compound & symmetry & method & result \\
\hline
PbSnS2 & Pmc21 & r2SCAN+rVV10 & hole effective mass along a 0.35 m₀; hole mass along the b-axis 0.52 m₀; hole effective mass along the c axis 1.3 m₀ \\
KO2 & Immm & HSE06 & calculated smallest direct band-gap energy E_g,dir 2.31 eV \\